Simulation summary

According to r²SCAN+rVV10, a polar o-phase (Pca21) Hf0.5Zr0.5O2 (001) film with 6 layers of metal ions and vacuum on both sides (each surface takes up 2 H2O per 26 Å² cell, polar direction c, Hf and Zr ordered in alternate layers, face polarities refer to the film as cut) (remark: not checked against measurements; the film left that phase as it relaxed, and what it became depends on the search) has an expansion (+) or contraction (−) of the 1–2 cation layer spacing relative to bulk (numbering starts at the face the polarization points toward) of 9.4 %, an expansion (+) or contraction (−) of the 2–3 cation layer spacing relative to bulk (numbering starts at the face the polarization points toward) of -7.2 %, an expansion (+) or contraction (−) of the 3–4 cation layer spacing relative to bulk (numbering starts at the face the polarization points toward) of 11.1 %, an expansion (+) or contraction (−) of the 4–5 cation layer spacing relative to bulk (numbering starts at the face the polarization points toward) of -7.5 % and an expansion (+) or contraction (−) of the 5–6 cation layer spacing relative to bulk (numbering starts at the face the polarization points toward) of 9.9 %.